Calculated properties

[transition-state theory on ωB97M-V//r2SCAN+rVV10] amorphous SiO2 slab with a surface OH density of 4.1 nm⁻² bearing the O-Ru(CO)3(tmm·H)* species from addition of Ru(tmm)(CO)3 to O-H*, reaction Ru(CO)3(tmm·H)* + H2 → Ru(CO)2(tmm·H)(H2)* + CO, 1.45 nm² supercell, gas pressure 10 Pa (remark: not checked against measurements; a lower path may exist; one patch of a glass that a learned potential made; the ligand could probably leave far faster unaided; the slab has a lower form; with estimated vibrations): log10 of net reaction events per site per second at 150 °C, disregarding competing reactions = -12.8, log10 of net reaction events per site per second at 250 °C, disregarding competing reactions = -9.7, log10 of net reaction events per site per second at 350 °C, disregarding competing reactions = -7.6, log10 of net reaction events per site per second at 450 °C, disregarding competing reactions = -6.0